Simulation summary

Q: What does optB88-vdW//rev-vdW-DF2 give for Ru(CO) adsorbed on the Ru(10-11) surface (remark: the same calculation in rev-vdW-DF2 missed its lab check)?
A: The formation energy (against Ru(s), CH4(g), H2O(g) and H2(g)) is 1.41 eV.

Task: estimate the DD-RSH-CAM result for O in an interstitial position (O_i) in wurtzite aluminum nitride in P63mc, hexagonal (remark: a lower state may be missing; this method missed its lab check on levels).
Answer: zero phonon line (electron capture at charge +1) 4.57 eV, relaxation energy (electron capture at charge +1) 1.36 eV, mean phonon energy (electron capture at charge +1) 86 meV, lower bound on the Huang Rhys factor (electron capture at charge +1) 15.8, classical barrier to nonradiative capture (electron capture at charge +1) 1.89 eV and emission peak if radiative (electron capture at charge +1) 3.21 eV

Q: What does r2SCAN+rVV10 give for polar orthorhombic ZrO2 (space group 29) with cation-site Sc at 6.25% and compensating O vacancies on 1.56% of the O sublattice ((001) film at 0% biaxial strain, one quasi-random Zr30Sc2O63 cell, lowest unconstrained path found for polarization reversal in 32 formula units) (remark: not checked against measurements; the path passes a structure below both polar states)?
A: The switching barrier is 30.1 meV per formula unit.

Q: What does r2SCAN give for phosphorus-doped 4H-SiC (P6_3mc) with [P_C] = 7.6×10²⁰ cm⁻³ (1.56% of that sublattice) (periodic array of neutral dopants, site beside 4 Si (hexagonal), at the undoped r2SCAN lattice, site symmetry 3m, no spin-orbit coupling) (remark: not checked against measurements; another form is close in energy, and other methods may prefer it)?
A: The shift of the valence band edge on doping (aligned at the host's cores) is -0.004 eV, the spectral weight kept by the valence band edge is 98 %, the share of the valence band edge on P is 2.3 %, the shift of the conduction band edge on doping (aligned at the host's cores) is -0.082 eV, the spectral weight kept by the conduction band edge is 95 % and the share of the conduction band edge on P is 1.9 %.